DFT results

With r²SCAN+rVV10, we obtain for the band of the rock of SiH3 bonded to Si (2 modes per cell) at the reacting site before the step SiH3* → SiH* + H2(g) (at two bonded surface atoms (Si-SiH3 and Si-H)) on otherwise H-terminated Si(110) (cell area 1.3 nm²) (remark: not checked against measurements) an infrared intensity (per cell, field normal to the surface) of 1.7 km/mol.